Computed values

Crystal & System & Functional & Remark & Result \\
\hline
*SiHI2 → *SiI2 + *H on the Si/Ti-terminated Ti5Si3(0001) facet & - & rev-vdW-DF2 & not checked against measurements; the program warned about an electronic state & reaction energy at infinite separation of the adsorbed species -0.93 eV \\
non-crystalline Ga2O3 & reaction Ga-O + HCl → Ga-Cl + H-O of one molecule with one Ga-O bond, one typical bond, r = 1.85 Å, θ(Ga–O–Ga) = 113°/130° to it, nearest neighbors of attacked Ga: 4 O, of leaving O: 3 Ga & rev-vdW-DF2 on r2SCAN+rVV10 geometries & the same calculation in r2SCAN+rVV10 missed its lab check on reaction energies; a learned potential made the glass; other bonds change too; the search is unsure in glasses with a metal; the molecule falls apart with no barrier; the attacked bond doesn't fully break; includes a lasting rearrangement of the glass & reaction energy relative to the gas-phase molecule and the pristine glass (negative = exothermic) 0.62 eV \\
HCOOH(a) → HCOO(a) + H(a) on Ru(0001) precovered with 1.3 2,4-dimethylpentadienyl/nm² & 1.59 nm² cell, dmpd: 2,4-dimethylpentadienyl & RPBE//rev-vdW-DF2 & not checked against measurements & reaction energy at infinite separation of the adsorbed species -0.89 eV \\
hydrogen loss from adsorbed CH3CH(CH3)NCHCH (CH3CH(CH3)NCHCH* → CH3CH(CH2)NCHCH* + H*) on the Ni/Si-terminated NiSi(010) slab with bulk axes b < a < c & - & RPBE//rev-vdW-DF2 & not checked against measurements & reaction energy at infinite separation of the adsorbed species -0.23 eV \\